* VV⁰ in strained 3C-SiC with ε = (+2%, +2%, +1.5%): r2SCAN with broken-symmetry determinants singlet-minus-triplet energy difference 0.19 eV
* OV⁰ in strained 3C-SiC with ε = (+1.5%, +1.5%, 0%): r2SCAN with broken-symmetry determinants singlet-minus-triplet energy difference 0.18 eV
* NV⁻ colour centre in diamond with strain components (0%, 0%, +1.5%): r2SCAN with broken-symmetry determinants singlet-minus-triplet energy difference 0.29 eV